rev-vdW-DF2 gives an antiparallel bilayer of GaSe-type AlSe on GaSe in AbbA AccA stacking (sites lettered from the bottom, anions in capitals, strained to a common lattice) (remark: not checked against measurements; sensitive to the choice of valence shells) an energy relative to AbbA BaaB stacking of 63.87 meV per unit cell and a d_int (distance between the layers' facing atomic planes) of 3.862 Å.